Computed values

Calculations on KTlBa2Br6 in R3 (on the lattice of KTlPb2Br6) with HSE06 (remark: without LO-TO splitting) yield an ω_max(Γ) of 147 cm⁻¹.
Calculations on GaB3Sb2As2 in Cm (-1% uniaxial strain along [010]) with PET-OMAD-S (machine-learned potential) yield a softest optical mode frequency at q = 0 (negative if unstable) of 65.34 cm⁻¹.
With LDA, we obtain for S2 Sn1 Te2 Zr1 in P3m1 a mean atomic volume of 25.5 Å3/atom.
With HSE06, we obtain for Ag2 Ga1 In1 Se2 Te2 in C2 (+3% biaxial strain in (001), no Poisson relaxation) a mean NN distance of 2.622 Å, a d_min(Se–first shell) of 2.478 Å and a first-shell Se bond distance (max.) of 2.862 Å.